First-principles data

RuNbO4 (space group P-42_1m)
functional: r²SCAN
net magnetization: 0.00 μB/atom

(NH4)3Ti4O6F7 (space group C2)
functional: r²SCAN+rVV10
enthalpy of formation: -2.00 eV atom⁻¹

(10-11)-oriented KBa4Sr3Bi3Te3 surface (space group R3)
functional: r²SCAN+rVV10
remark: may be polar
E_surf: 0.67 J m-2

tetragonal SrTiO3 (space group I4/mcm)
functional: r²SCAN
mass per unit volume: 5.11 g/cm3
E_compound − E_competing phases: -47 meV atom⁻¹
atomisation energy per atom: 6.45 eV atom⁻¹
expt.: SrTiO3 (Pm-3m): density = 5.13 g/cm³ (specific gravity)

Y2CuScO6 (space group P-1)
functional: r²SCAN
enthalpy of formation: -3.05 eV atom⁻¹

CoV2O4 (space group I41/amd)
functional: r²SCAN+U
mass per unit volume: 4.99 g/cm3
E_compound − E_competing phases: -51 meV atom⁻¹
expt.: CoV2O4 (Fd-3m): density = 4950 kg/m³

(11-20)-oriented W2Cr3Ga surface (space group P-3m1)
functional: r²SCAN
E_surf: 2.74 J m-2

Ca3Cu3BiP2 (space group Cmcm), no spin
functional: r²SCANh
calculated smallest direct gap: 1.19 eV
mass per unit volume: 5.22 g/cm3